DFT results

Calculations on EtOH adsorbed on hydroxylated monoclinic ZrO2(-111), with 4.5 bridging OH per nm² (non-dissociative adsorption, θ = 0.75 nm⁻²) with r2SCAN+rVV10 (remark: a bond of the surface opens) yield an adsorption-induced deformation energy of the surface of 0.71 eV, an adsorbate deformation energy of 0.19 eV, a ΔE<sub>int</sub> of the deformed adsorbate and slab of -2.28 eV and a nonlocal dispersion contribution to the adsorption energy of -0.24 eV. Calculations on BuSH adsorbed on Ru(0001), with a quarter layer of O in hcp hollows (2×2) (non-dissociative adsorption, θ = 0.99 nm⁻²) with r2SCAN+rVV10 yield an adsorption-induced deformation energy of the surface of 0.07 eV, an adsorbate deformation energy of 0.10 eV, a ΔE<sub>int</sub> of the deformed adsorbate and slab of -2.08 eV and a nonlocal dispersion contribution to the adsorption energy of -0.62 eV. With r2SCAN+rVV10, we obtain for HCl on dehydrated amorphous SiO<sub>2</sub> with strained, exposed Si and 1.4 free OH/nm² (non-dissociative adsorption, θ = 0.69 nm⁻²) (remark: one small patch, and a learned potential made the glass; the surface is metastable, as it has a lower form) an adsorption-induced deformation energy of the surface of 0.10 eV, an adsorbate deformation energy of 0.04 eV, a ΔE<sub>int</sub> of the deformed adsorbate and slab of -0.63 eV, a nonlocal dispersion contribution to the adsorption energy of -0.18 eV, a change in zero-point vibrational energy on adsorption of 0.06 eV and a highest adsorbate harmonic frequency of 2247 cm⁻¹. With r2SCAN+rVV10, we obtain for benzotriazole adsorbed on hydroxylated α-Al2O3(0001), with 15.3 bridging OH per nm² (non-dissociative adsorption, θ = 0.73 nm⁻²) an adsorption-induced deformation energy of the surface of 0.17 eV, an adsorbate deformation energy of 0.10 eV, a ΔE<sub>int</sub> of the deformed adsorbate and slab of -1.29 eV and a nonlocal dispersion contribution to the adsorption energy of -0.44 eV. With r2SCAN+rVV10, we obtain for CHF3 adsorbed on a free monolayer of MoS2, with one top S in 16 missing (coverage 0.72 per nm², intact) an adsorption-induced deformation energy of the surface of 0.00 eV, an adsorbate deformation energy of 0.00 eV, a ΔE<sub>int</sub> of the deformed adsorbate and slab of -0.23 eV, a nonlocal dispersion contribution to the adsorption energy of -0.16 eV, a change in zero-point vibrational energy on adsorption of 0.01 eV and a highest adsorbate harmonic frequency of 3099 cm⁻¹. Calculations on BuOH adsorbed on bare Cu2O(111) (non-dissociative adsorption, θ = 0.81 nm⁻²) with r2SCAN+rVV10 yield an adsorption-induced deformation energy of the surface of 0.42 eV, an adsorbate deformation energy of 0.05 eV, a ΔE<sub>int</sub> of the deformed adsorbate and slab of -1.98 eV and a nonlocal dispersion contribution to the adsorption energy of -0.38 eV. Calculations on SiMe3Cl adsorbed on fluorinated β-Ga2O3(010), with 2.9 terminal F and 8.7 bridging F per nm² (non-dissociative adsorption, θ = 0.73 nm⁻²) with r2SCAN+rVV10 (remark: the surface is metastable, as it has a lower form; at best metastable, as a reacted form is lower in r2SCAN+rVV10) yield an adsorption-induced deformation energy of the surface of 0.38 eV, an adsorbate deformation energy of 0.10 eV, a ΔE<sub>int</sub> of the deformed adsorbate and slab of -1.54 eV and a nonlocal dispersion contribution to the adsorption energy of -0.39 eV. With r2SCAN+rVV10, we obtain for NF3 adsorbed on 4H-SiC(0001), with one H on each top Si atom (coverage 1.02 per nm², intact) an adsorption-induced deformation energy of the surface of 0.00 eV, an adsorbate deformation energy of 0.00 eV, a ΔE<sub>int</sub> of the deformed adsorbate and slab of -0.13 eV, a nonlocal dispersion contribution to the adsorption energy of -0.11 eV, a change in zero-point vibrational energy on adsorption of 0.01 eV and a highest adsorbate harmonic frequency of 1045 cm⁻¹. Calculations on (benzene)(1,3-cyclohexadiene)ruthenium adsorbed on Mo(110), with half a layer of O in threefold hollows (2×1) (coverage 0.89 per nm², intact) with r2SCAN+rVV10 (remark: partly dissociated, with a bond stretched by over 18%; at best metastable, as a reacted form is lower in r2SCAN+rVV10) yield an adsorption-induced deformation energy of the surface of 0.43 eV, an adsorbate deformation energy of 3.53 eV, a ΔE<sub>int</sub> of the deformed adsorbate and slab of -5.05 eV and a nonlocal dispersion contribution to the adsorption energy of -1.10 eV. Calculations on AlMe2Cl adsorbed on chlorinated monoclinic HfO2(-111), with 2.3 terminal Cl and 6.9 bridging Cl per nm² (non-dissociative adsorption, θ = 0.76 nm⁻²) with r2SCAN+rVV10 yield an adsorption-induced deformation energy of the surface of 0.11 eV, an adsorbate deformation energy of 0.19 eV, a ΔE<sub>int</sub> of the deformed adsorbate and slab of -1.09 eV and a nonlocal dispersion contribution to the adsorption energy of -0.31 eV. With r2SCAN+rVV10, we obtain for tricarbonyl(2,3-dimethylbutadiene)ruthenium adsorbed on amorphous Si2N2O with 1.7 NH2, 3.4 OH and 3.4 NH per nm² (non-dissociative adsorption, θ = 0.85 nm⁻²) (remark: one small patch, and a learned potential made the glass; the surface is metastable, as it has a lower form) an adsorption-induced deformation energy of the surface of 0.05 eV, an adsorbate deformation energy of 0.05 eV, a ΔE<sub>int</sub> of the deformed adsorbate and slab of -0.92 eV and a nonlocal dispersion contribution to the adsorption energy of -0.54 eV. Calculations on CHF3 adsorbed on amorphous Si3N4 with 4.3 NH2 and 4.3 NH per nm² (coverage 0.86 per nm², intact) with r2SCAN+rVV10 (remark: one small patch, and a learned potential made the glass; the surface is metastable, as it has a lower form) yield an adsorption-induced deformation energy of the surface of 0.05 eV, an adsorbate deformation energy of 0.02 eV, a ΔE<sub>int</sub> of the deformed adsorbate and slab of -0.64 eV, a nonlocal dispersion contribution to the adsorption energy of -0.19 eV, a change in zero-point vibrational energy on adsorption of 0.02 eV and a highest adsorbate harmonic frequency of 3176 cm⁻¹. Calculations on HCOOH adsorbed on hydroxylated anatase TiO2(001), with 4.7 terminal OH per nm² (coverage 0.78 per nm², intact) with r2SCAN+rVV10 (remark: the real surface's reconstruction is left out) yield an adsorption-induced deformation energy of the surface of 0.40 eV, an adsorbate deformation energy of 0.16 eV, a ΔE<sub>int</sub> of the deformed adsorbate and slab of -1.45 eV, a nonlocal dispersion contribution to the adsorption energy of -0.14 eV, a change in zero-point vibrational energy on adsorption of 0.04 eV and a highest adsorbate harmonic frequency of 3057 cm⁻¹. Calculations on AlMeCl2 adsorbed on bare Cu(111) (non-dissociative adsorption, θ = 1.14 nm⁻²) with r2SCAN+rVV10 yield an adsorption-induced deformation energy of the surface of 0.06 eV, an adsorbate deformation energy of 1.00 eV, a ΔE<sub>int</sub> of the deformed adsorbate and slab of -2.58 eV and a nonlocal dispersion contribution to the adsorption energy of -0.48 eV. With r2SCAN+rVV10, we obtain for pyridine adsorbed on hydroxylated hexagonal La2O3(0001), with 10.0 OH per nm² (non-dissociative adsorption, θ = 0.83 nm⁻²) (remark: one of several forms of this termination; the surface is metastable, as it has a lower form) an adsorption-induced deformation energy of the surface of 0.18 eV, an adsorbate deformation energy of 0.01 eV, a ΔE<sub>int</sub> of the deformed adsorbate and slab of -0.93 eV and a nonlocal dispersion contribution to the adsorption energy of -0.34 eV. With r2SCAN+rVV10, we obtain for Ru(EtCp)2 adsorbed on Co(0001), with a full layer of H in fcc hollows (non-dissociative adsorption, θ = 1.19 nm⁻²) (remark: a dense layer's value rather than a lone molecule's) an adsorption-induced deformation energy of the surface of 0.00 eV, an adsorbate deformation energy of 0.01 eV, a ΔE<sub>int</sub> of the deformed adsorbate and slab of -0.83 eV and a nonlocal dispersion contribution to the adsorption energy of -0.76 eV. With r2SCAN+rVV10, we obtain for benzaldehyde adsorbed on bare β-Mo2N(001) (coverage 0.69 per nm², intact) (remark: the surface is metastable, as it has a lower form) an adsorption-induced deformation energy of the surface of 1.07 eV, an adsorbate deformation energy of 2.56 eV, a ΔE<sub>int</sub> of the deformed adsorbate and slab of -7.75 eV and a nonlocal dispersion contribution to the adsorption energy of -0.85 eV. Calculations on AlMe3 adsorbed on Si(100)-(2×1), with one NH2 and one H on each dimer, and every NH2 on the same side of the row (non-dissociative adsorption, θ = 0.85 nm⁻²) with r2SCAN+rVV10 yield an adsorption-induced deformation energy of the surface of 0.27 eV, an adsorbate deformation energy of 0.32 eV, a ΔE<sub>int</sub> of the deformed adsorbate and slab of -1.95 eV and a nonlocal dispersion contribution to the adsorption energy of -0.31 eV. With r2SCAN+rVV10, we obtain for SiMe3(NMe2) adsorbed on a free monolayer of WS2 (non-dissociative adsorption, θ = 0.72 nm⁻²) an adsorption-induced deformation energy of the surface of 0.00 eV, an adsorbate deformation energy of 0.01 eV, a ΔE<sub>int</sub> of the deformed adsorbate and slab of -0.54 eV and a nonlocal dispersion contribution to the adsorption energy of -0.42 eV. Calculations on Al(NMe2)3 adsorbed on bare Rh(111) (non-dissociative adsorption, θ = 1.01 nm⁻²) with r2SCAN+rVV10 yield an adsorption-induced deformation energy of the surface of 0.44 eV, an adsorbate deformation energy of 1.50 eV, a ΔE<sub>int</sub> of the deformed adsorbate and slab of -5.75 eV and a nonlocal dispersion contribution to the adsorption energy of -1.24 eV. Calculations on HBr adsorbed at the bare (10-10) facet of AlN (non-dissociative adsorption, θ = 1.08 nm⁻²) with r2SCAN+rVV10 (remark: at best metastable, as a reacted form is lower in r2SCAN+rVV10) yield an adsorption-induced deformation energy of the surface of 0.05 eV, an adsorbate deformation energy of 0.01 eV, a ΔE<sub>int</sub> of the deformed adsorbate and slab of -0.82 eV, a nonlocal dispersion contribution to the adsorption energy of -0.17 eV, a change in zero-point vibrational energy on adsorption of 0.05 eV and a highest adsorbate harmonic frequency of 2459 cm⁻¹. Calculations on WF<sub>6</sub> on the fluorinated (111) surface of bixbyite In<sub>2</sub>O<sub>3</sub> carrying 3.4 bridging F atoms per nm² (non-dissociative adsorption, θ = 0.56 nm⁻²) with r2SCAN+rVV10 (remark: at best metastable, as a reacted form is lower in r2SCAN+rVV10; a bond of the surface opens) yield an adsorption-induced deformation energy of the surface of 1.53 eV, an adsorbate deformation energy of 3.20 eV, a ΔE<sub>int</sub> of the deformed adsorbate and slab of -6.39 eV and a nonlocal dispersion contribution to the adsorption energy of -0.45 eV. Calculations on atomic O adsorbed on bare cubic TaN(100), distorted (coverage 0.65 per nm²) with r2SCAN+rVV10 (remark: a lower magnetic state wasn't used; distant slab atoms move, so it may depend on the cell's size; the thin slab distorts; the surface is metastable, as it has a lower form; a bond of the surface opens) yield an adsorption-induced deformation energy of the surface of 1.49 eV, a ΔE<sub>int</sub> of the deformed adsorbate and slab of -8.68 eV, a nonlocal dispersion contribution to the adsorption energy of 0.06 eV, a change in zero-point vibrational energy on adsorption of 0.08 eV and a highest adsorbate harmonic frequency of 626 cm⁻¹. With r2SCAN+rVV10, we obtain for AlMe2Cl adsorbed on amorphous Ta2O5 with 4.7 OH per nm² (coverage 0.79 per nm², intact) (remark: one small patch, and a learned potential made the glass; the surface is metastable, as it has a lower form) an adsorption-induced deformation energy of the surface of 1.08 eV, an adsorbate deformation energy of 0.77 eV, a ΔE<sub>int</sub> of the deformed adsorbate and slab of -3.98 eV and a nonlocal dispersion contribution to the adsorption energy of -0.41 eV.